Simulation summary

Cu5O2(SeO3)2Cl2 in P21/c; r2SCAN meta-GGA; computed band gap 1.09 eV
CsH3O6Se2 in P1, no. 1; HSE06 hybrid DFT; computed band gap 5.72 eV; vs expt.: CsH3O6Se2 (P-1): optical gap 4.77 eV (single crystal, 293 K, optical absorption edge)
KNi2(SeO4)2(OH)·H2O in Cm; HSE06 hybrid DFT; computed band gap 4.69 eV
F6GeHg3O2 in P-3m1, no. 164; HSE06 hybrid DFT; computed band gap 3.57 eV
LiAlMo2O8 in P-1; GW (G0W0@r2SCAN); computed band gap 6.26 eV
As2CsMoO8 in P-1, no. 2; HSE06 hybrid DFT; computed band gap 1.80 eV
Hf3Na2O8Pb in R3m, no. 160; HSE06 hybrid DFT; computed band gap 4.59 eV
InRhSc2 in P4/mmm, no. 123; r2SCAN meta-GGA; computed band gap 0.00 eV
Co4Pd2Pt in Cmmm, no. 65; HSE06 hybrid DFT; computed band gap 0.00 eV
ordered CdTe0.25Se0.75 in Pmm2, no. 25; HSE06 hybrid DFT; computed band gap 1.28 eV
CaIn4MgPd2 in Amm2, no. 38; r2SCAN meta-GGA; computed band gap 0.00 eV
KCdAsO4 in R-3; HSE06 hybrid DFT; computed band gap 4.15 eV